Simulation summary

At the HSE level, interstitial Ti in Al7BN8 [Cm] (an ordered alloy) shows a distance from the Ti atom to its nearest neighbour, N (charge +4) of 1.77 Å, a distance from the Ti atom to its nearest neighbour, B (charge 0) of 1.91 Å and a distance from the Ti atom to its nearest neighbour, B (charge -2) of 1.86 Å.